Computed values

Nb2Te6I [P21/c, No. 14] | r2SCAN+rVV10 | volume 31.2 Å³/atom